Calculated properties

According to DFT-PBE, Ca3F2Br4 (I4/mmm) has an enthalpy of formation of -2.60 eV atom⁻¹.

At the DFT-r2SCAN level, tetragonal lead(II) titanate (P4mm, no. 99) (-2.4% biaxial strain in the (110) plane) shows a reciprocal of the direction-averaged inverse hole effective mass of 0.501 m0, an E_strained − E_unstrained of 9.649 meV per atom and a half-trace of the in-plane stress tensor (compression negative) of -5.056 GPa.

At the DFT-PBEsol level, CrFeBi2 (P-3m1, no. 164) (on the lattice of CrFeSb2) shows a total magnetic moment per atom of 0.68 Bohr magnetons per atom.

According to PBE+U, VO (vanadium(II) oxide) (I4/mmm, no. 139) (at 2 GPa) has a total magnetic moment per atom of 0.00 Bohr magnetons per atom.